Computed values

1. the aqueous cleavage of the Si-Sb bond of SiH2(OH)-SbH2 (a cluster model of antimony-doped silicon) by OH⁻, 3 further explicit waters, etchant at 1 mol/L, an alternative to the lowest path found, direct path with no adduct: DLPNO-CCSD(T)/CBS//B3LYP-D4 plus ωB97M-V/SMD solvation (remark: this method missed its lab check) Gibbs energy barrier at 25 °C (largest rise from the reactants or any minimum reached first) 69.2 kJ/mol
2. Ge (germanium), Ir_{Ge} center, M_tot = 0 μ_B at q = +1, M_tot = 1 μ_B at q = 0: HISS (remark: the carrier changes its orbital on the way; such barriers missed their lab check, and real ones can be far lower) Marcus capture barrier (electron capture at charge +1) 0.58 eV, classical capture barrier from the configuration-coordinate curves (hole capture at charge 0) 0.12 eV, Marcus capture barrier (hole capture at charge 0) 0.12 eV
3. CH3CH adsorbed on Ni(111): r2SCAN+rVV10//rev-vdW-DF2 (remark: the same calculation in rev-vdW-DF2 missed its lab check) formation energy (against CH4(g) and H2(g)) 1.50 eV
4. Co (P63/mmc), randomly placed interstitial C atoms, 6.2 per 100 lattice sites, begun with parallel moments: LDA on PBEsol geometries density of states at the Fermi level 0.90 states/(eV atom)
5. RuAl (Pm-3m), free-standing 2.32 nm thick (110) film, 11 atomic layers: RPBE on rescaled r2SCAN geometries (remark: functionals differ widely on its moments) largest atomic magnetic moment 0.00 μB
6. gas-phase dissociative electron attachment e⁻ + Rh(thd) → Rh + thd⁻, thd: 2,2,6,6-tetramethyl-3,5-heptanedionato: ωB97M-V//ωB97X-D3(BJ) (remark: not checked against measurements; a ground state's spin is unsure; spin-contaminated; an atom's spin-orbit lowering may be too small) thermochemical threshold energy at 0 K 0.72 eV
7. IrO(acac) surface species on the (111) facet of Ir, acac: acetylacetonate: r2SCAN+rVV10//rev-vdW-DF2 (remark: the same calculation in rev-vdW-DF2 missed its lab check) formation energy (against Ir(s), CH4(g), H2O(g) and H2(g)) 6.50 eV
8. amorphous In-Ga-Zn-O (In:Ga:Zn = 2:1:1), In atom (neighbours O at 2.18, 2.21, 2.27, 2.32, 2.34 and 2.45 Å; nearest metal Zn at 3.03 Å; 4.38 Å from the defect) at an O vacancy (charge +1; the missing O was bonded to 1 In and 2 Ga; nearest metals Ga at 1.8 Å, In at 2.0 Å, Ga at 2.2 Å, Zn at 3.4 Å and In at 3.6 Å): LAK on r2SCAN geometries (remark: a learned potential made the glass; this form is never the stable one in HSE06) net s spin on the atom (in its PAW sphere) 0.004 electrons, net p spin on the atom (in its PAW sphere) 0.001 electrons, net d spin on the atom (in its PAW sphere) 0.000 electrons
9. amorphous InGaZnO4 with a low mass density of 5.24 g cm⁻³, O atom (bonded to 3 In and 1 Ga; 2.85 Å from the defect) at an O vacancy holding two H (charge 0; as two H on metals; the missing O was bonded to 2 Ga and 1 Zn; nearest metals Ga at 1.9 Å, Zn at 2.1 Å, Ga at 2.2 Å, In at 3.4 Å and Ga at 3.7 Å): r2SCAN meta-GGA (remark: not checked against measurements; a learned potential made the glass; with the core hole its sign may differ) initial-state O 1s binding-energy shift (relative to its element's mean in the defect-free film) 0.32 eV, initial-state O 1s binding-energy shift (relative to the same atom without the defect) -0.03 eV
10. wurtzite MgSe, 180° domain wall, (10-10) wall plane, zigzag polarity-inversion boundary (IDB*), -3% strain along both axes perpendicular to the polar axis: GGA-PBEsol (remark: not checked against measurements) wall energy 92.6 mJ/m², barrier for the whole wall to move one step 226.5 mJ/m², change in polarization across the wall 111.3 μC/cm²
11. Al/Rh-terminated RhAl(110) with one Rh atom 0.2 Å below the surface replaced by Ge: BEEF-vdW on rescaled rev-vdW-DF2 geometries (remark: the same calculation in rev-vdW-DF2 missed its lab check on pure metals) substitution energy (Ge taken from solid Ge, Rh returned to solid Rh) 1.55 eV, segregation energy (from the like site 4.3 Å deep, negative if this site is favored) -2.14 eV
12. HNMe2 adsorbed on fluorinated monoclinic ZrO2(-111), with 18.0 F per nm², associative (non-dissociative) adsorption at 0.75 nm⁻²: r2SCAN+rVV10 (remark: the surface is metastable, as it has a lower form; a bond of the surface opens) deformation energy of the surface 0.66 eV, deformation energy of the adsorbate 0.07 eV, interaction energy of the deformed adsorbate and surface -2.12 eV, nonlocal dispersion term of the adsorption energy -0.35 eV
13. a Si dangling bond (backed by three Si) with N in place of the Si near the interface of nitrided SiO2 on Si(001), 1.4 Å into the Si from interface 1: HSE06 hybrid DFT (remark: one site in one model) net spin moment (charge state 0) 0.00 μB, length of the N atom's shortest bond, to Si (charge state 0) 1.829 Å, intrinsic atomic orbital (IAO) charge of the N atom (charge state 0) -0.96 e
14. a free-standing (100) film of 6 cation layers cut from polar orthorhombic (Pca21) Hf0.5Zr0.5O2, polar axis c, Hf and Zr in alternate planes, with 1 × (O replaced by 2 Cl) on each face per 26 Å² cell: r2SCAN+rVV10 (remark: not checked against measurements) mean bond length of Cl bound to 1 cation (at the polarization's positive face) 2.38 Å, mean Bader charge of Cl bound to 1 cation (at the polarization's positive face) -0.62 e, mean bond length of Cl bound to 2 cations (at the polarization's positive face) 2.56 Å, mean Bader charge of Cl bound to 2 cations (at the polarization's positive face) -0.65 e, mean bond length of O bound to 2 cations (at the polarization's positive face) 1.92 Å, mean Bader charge of O bound to 2 cations (at the polarization's positive face) -1.18 e
15. gaseous GaClI2, name: chlorodiiodogallium: ωB97M-V//ωB97X-D3(BJ) I 5p share of the extra electron's orbital in the relaxed anion 33 %, Ga 4s share of the extra electron's orbital in the relaxed anion 32 %, Ga 4p share of the extra electron's orbital in the relaxed anion 19 %, Cl 3p share of the extra electron's orbital in the relaxed anion 9 %, share of the extra electron's orbital in the relaxed anion that lies outside the free atoms' occupied shells 7 %, root-mean-square radius of the extra electron's orbital in the relaxed anion 2.4 Å
16. bare Cu(111) vs. methylated amorphous SiO2 standing in for SiOCH, σ(Si-CH3) = 2.8 nm⁻², σ(OH) = 1.4 nm⁻², initial uptake of triethylaluminium with no inhibitor, under 10 Pa of precursor: transition-state theory on rev-vdW-DF2//r2SCAN+rVV10 (no better than guessing on published processes) (remark: this method missed its lab check on sticking probabilities; first steps on ideal surfaces, not a film's selectivity; one patch of a glass that a learned potential made; the limits are for a further step that takes 1 s or no time; the slab may have a lower form; this approach missed its lab check on selectivity; uptake on Cu(111) may be too high) lower limit of log10 of the uptake rate on Cu(111) over that on SiOCH (150 °C) -2.9, lower limit of log10 of the uptake rate on Cu(111) over that on SiOCH (250 °C) -3.2, lower limit of log10 of the uptake rate on Cu(111) over that on SiOCH (350 °C) -2.9, upper limit of log10 of the uptake rate on Cu(111) over that on SiOCH (150 °C) 0.0, upper limit of log10 of the uptake rate on Cu(111) over that on SiOCH (250 °C) 0.2, upper limit of log10 of the uptake rate on Cu(111) over that on SiOCH (350 °C) 0.7
17. amorphous SiO2 with 4.1 Si-CH3 per nm², surface C atom (bonded to 3 H, and to O of the adsorbate; 2.7 Å above the adsorbate-free surface's top heavy atom) beside reacted RuO4 (turned into CH3O4Ru (with CH3 from the slab, on Si)), coverage 0.69 per nm²: r2SCAN+rVV10 (remark: one small patch, and a learned potential made the glass; other products may be lower) bond length C-H 1.09 Å, bond length C-O (to the adsorbate) 1.42 Å
18. zinc blende GeSi, Zn_{i} center, ordered structure, neutral charge state, defect concentration 1×10²⁰ cm⁻³: HSE06 (partly with r2SCAN force constants) + T-matrix and Boltzmann transport (remark: the same calculation in r2SCAN missed its lab check; from a small supercell, whose images affect the defect strongly; the real, disordered material conducts heat much less well) lattice thermal conductivity at 200 K 73.3 W/(m K), lattice thermal conductivity at 400 K 41.8 W/(m K), lattice thermal conductivity at 600 K 31.3 W/(m K)
19. C15 HfMo2, r2SCAN-optimized geometry: r2SCAN + Boltzmann transport with a constant relaxation time (remark: this method missed its lab check on Hall coefficients for a constant mean free path) ordinary weak-field Hall coefficient at 295 K (negative if electron-like) 1.12 ×10⁻¹⁰ m³/C
20. bare Ru(0001), reaction HfCp(NMe2)3 → C11H22HfN3* + H* (by C-H scission; HfCp(NMe2)3 = (cyclopentadienyl)tris(dimethylamido)hafnium) at a full inhibitor layer of ethanol (bound by EtOH → C2H5O* + ½ H2; 5.7 per nm²), 1.57 nm² cell, gas at 10 Pa: transition-state theory on optB88-vdW//r2SCAN+rVV10 (remark: not checked against measurements; a product has no bond to the surface, and might desorb; an unconfirmed saddle; assumes that the H is carried off; the inhibitors move aside, over an unknown barrier; with estimated vibrations) log10 of the net rate per site in s⁻¹, ignoring competing reactions (150 °C) -16.8, log10 of the net rate per site in s⁻¹, ignoring competing reactions (250 °C) -14.9, log10 of the net rate per site in s⁻¹, ignoring competing reactions (350 °C) -13.6
21. the reaction RhCl(CO)2* + B* → Rh(CO)2* + BCl* on Rh(111): harmonic transition-state theory on rev-vdW-DF2 (remark: this method missed its lab check on barriers) log10 of the forward rate constant in s⁻¹ (200 °C, per site at unit coverages) 8.4, log10 of the forward rate constant in s⁻¹ (300 °C, per site at unit coverages) 9.2, log10 of the forward rate constant in s⁻¹ (400 °C, per site at unit coverages) 9.7, log10 of the backward rate constant in s⁻¹ (300 °C, per site at unit coverages) 4.9
22. Nb2PdS6 (C2/m), r2SCAN structure, axes b < c < a: GGA-PBEsol (remark: without dispersion, so weakly bound layers or chains may lie too far apart; it has a gap, or nearly one, in some functional, so may be no metal) product ρλ of resistivity and mean free path (constant mean free path, from the conductivity's mean over directions) 54.8 ×10⁻¹⁶ Ω m²
23. β-Si3N4(0001) with F and NH coverages of 6.0 and 6.0 nm⁻², respectively, reaction Si* + F* + Hacac(g) → Si(acac)* + HF(g) at a top Si atom (originally bonded to 3 N and 1 F), surface area of 1.50 nm² per cell: RPBE//r2SCAN+rVV10 (remark: not checked against measurements) reaction energy of the ligand's uptake 1.39 eV
24. TiSi2 (titanium disilicide) (Fddd, orthorhombic), Sc substituting for Ti at the (001) stacking fault, R = 1/4[110], b < a < c setting: PBEsol on r2SCAN geometries (remark: not checked against measurements) segregation energy (on the site nearest the fault plane, negative if bound) -0.025 eV, segregation energy (on the lowest site near the fault, negative if bound) -0.048 eV
25. the gas-phase dissociation CF2Cl⁺ → CFCl + F⁺: ωB97M-V//ωB97X-D3(BJ) (remark: not checked against measurements) dissociation energy at 0 K 12.96 eV
26. gas-phase reaction GaH2(OEt) → GaH2(OH) + C2H4: transition-state theory on ωB97M(2)//PBE0-D3(BJ) (remark: not checked against measurements) log10 of the high-pressure rate constant in s⁻¹ (200 °C) -16.0, log10 of the high-pressure rate constant in s⁻¹ (300 °C) -10.8, log10 of the high-pressure rate constant in s⁻¹ (400 °C) -7.2
27. Si4O5N2 (amorphous), one Ar atom, in the ring of 8 Si, 4 N and 4 O forming one cell's limiting constriction, whose centre lies 1.83 Å from the nearest atom of the undistorted network, shortest contact 2.45 Å for Ar···O: PBE0-D3(BJ) on r2SCAN+rVV10 geometries (remark: not checked against measurements; a learned potential made the glass) barrier to permeation (highest point of the easiest path through the glass, relative to the free gas) 2.95 eV, barrier to diffusion (highest point of the easiest path through the glass, relative to the lowest site) 2.91 eV
28. wurtzite AlN with Yb on 16.7% of the cation sites, stress-free, one quasi-random Al40Yb8N48 cell: DFT-LDA longitudinal sound speed along c at open circuit 8.05 km/s
29. pristine NiAl(110), surface Al atom (bonded to 6 Ni and 3 Al, and to O of the adsorbate; 0.1 Å above the adsorbate-free surface's top heavy atom; one of 3 alike) beside reacted O3 (split into 3 × O (on Al and Ni)), θ = 1.08 nm⁻²: RPBE ΔSCF on r2SCAN+rVV10 geometries (remark: its lab check passed, but had no case like this; other products may be lower) core-level Al 2p3/2 binding-energy shift (relative to the substrate's own line) 0.27 eV
30. thermal ALD of Mo on Mo(110) from MoO2Br2, then HI, then H2, doses: 10 Pa for 2 s then 100 Pa for 10 s then 100 Pa for 10 s, with 5 s purges: a mean-field microkinetic model on RPBE//rev-vdW-DF2 (worse than guessing on published processes) (remark: this model missed its lab check; saturation is unsure, as dense layers rebuild the surface; no growth of Mo; that may be false, as this functional puts deposition too far uphill) net Mo growth per cycle (100 °C) 0.00 atoms/nm², net Mo growth per cycle (200 °C) 0.00 atoms/nm²
31. substrate-free brookite-type TiO2 film ((100) orientation, 2 cation layers), indices defined for lattice constants 9.2, 5.4, 5.1 Å, nothing adsorbed: one-shot HSE06 on r2SCAN+rVV10 orbitals and geometries (remark: not checked against measurements; these methods wrongly put other TiO2 phases below rutile) energy of the crystal that it was cut from relative to the bulk rutile (P42/mnm) phase -42.7 meV per cation
32. missing In atom with 2 H atoms added, near the boundary of amorphous HfO2 on amorphous In3GaZn2O8, depth in a-In3GaZn2O8 = 3.2 Å, relative to interface 1: HSE06 hybrid DFT (remark: one site in one model) net spin moment (charge state +2) 1 μB, largest Hirshfeld spin of one atom, on O (charge state +2) 0.55 μB